First-principles data

Formula; Symmetry; System; Theory; Remark; Result
oldhamite (calcium sulfide); -; -; GGA-PBE; -; "longitudinal wave speed c_L in a polycrystal 6.530 km s⁻¹; isotropic aggregate V_S 3.914 km s⁻¹; θ_D^el 451.6 K"
Pd2AuAgSn; P3m1, no. 156; -; PET-MAD-S 1.6 (machine-learned potential); -; lowest zone-center optical phonon frequency (negative if imaginary) 65.66 cm⁻¹
Sr2SeO; P4/mmm, no. 123; -; DFT-LDA; -; calculated energy gap 2.07 eV
ordered AlP0.5Sb0.5; P3m1, no. 156; -; r2SCAN+D4; -; calculated smallest valence-to-conduction band gap at the same k-point 0.731 eV
InAl3Sb2As2; P-4m2, no. 115; -; PET-OMAD-S (machine-learned potential); -; "Hill shear modulus 28.79 GPa; isotropic Young's modulus in the Voigt–Reuss–Hill (VRH) scheme 73.29 GPa; C11 99.23 GPa; C12 21.35 GPa; C13 40.76 GPa; C33 79.82 GPa"
Li2CuSb; F-43m, no. 216; -; PBE0; -; calculated energy gap 1.45 eV
ordered Ta0.5Nb0.5N; Pmm2, no. 25; -; GGA-PBEsol; -; "density of states N(E) averaged over approximately E_F ± 0.2 eV 0.066 states/eV per atom; Hill shear modulus 243.2 GPa; isotropic Young's modulus in the Voigt–Reuss–Hill (VRH) scheme 592.4 GPa; Voigt-Reuss-Hill Poisson ratio ν_VRH 0.218; longitudinal wave speed c_L in a polycrystal 7.569 km s⁻¹; isotropic aggregate V_S 4.545 km s⁻¹"
NbSiC2; R3m, no. 160; -; GGA-PBEsol; -; θ_D^el 576.9 K
AgRh3; Pm-3m; -; PET-OMAD-S (machine-learned potential); -; "isotropic aggregate V_S 2.847 km s⁻¹; θ_D^el 391.7 K"
strontium nitride iodide (Sr2NI); R-3m, no. 166; -; PET-OMat-S+D3(BJ) (machine-learned potential); -; "directionally averaged lattice thermal conductivity κ_L at room temperature 3.302 W m⁻¹ K⁻¹; 300 K lattice thermal conductivity (LTC) transverse to the c axis 3.719 W m⁻¹ K⁻¹; lattice contribution to the c-axis thermal conductivity at room temperature 2.468 W m⁻¹ K⁻¹; directionally averaged lattice thermal conductivity at room temperature without isotope scattering 3.307 W m⁻¹ K⁻¹"
cristobalite-type BPO4; I-4; -; r2SCAN meta-GGA; -; calculated energy gap 8.28 eV
NiBiSe; P213, no. 198; -; GGA-PBEsol; without LO-TO splitting; highest Γ-point phonon frequency 207 cm⁻¹
Si3C5; P-43m, no. 215; -; GGA-PBEsol; -; "D_calc 3.280 g/cm3; mean nearest-neighbour distance 1.734 angstrom; cell parameter a 4.181 angstrom; average bond length from Si to its 4 closest atoms 1.869 angstrom; average bond length from C to its 4 closest atoms 1.782 angstrom"
In2AlSb3; I-4m2, no. 119; -; HSE06@PBE; -; calculated smallest valence-to-conduction band gap at the same k-point 0.868 eV
Ca3PbTe4; Pm-3m; -; PW91; -; electron effective mass m* 0.13 m0
GeSi3; P3m1; -1.5% uniaxial strain along [0001], other dimensions held; GFN1-xTB (tight binding); -; "hole effective mass m_h* harmonically averaged over directions 0.320 m0; strain energy per atom 2.676 meV atom⁻¹; tension-positive uniaxial stress -2.570 GPa"